Computed values

Calculations on Ba3CoO5 (space group #140) with r²SCAN+U yield a bulk modulus of 78 GPa.
With r²SCAN+rVV10, we obtain for BaAuC4 (space group #191) a bulk modulus of 97 GPa.
With DFT-r2SCAN, we obtain for Ni7Pd3Au2 (space group #2) a bulk modulus of 178 GPa.
Calculations on Fe3NiP3 (space group #62) with DFT-r2SCAN yield a bulk modulus of 162 GPa.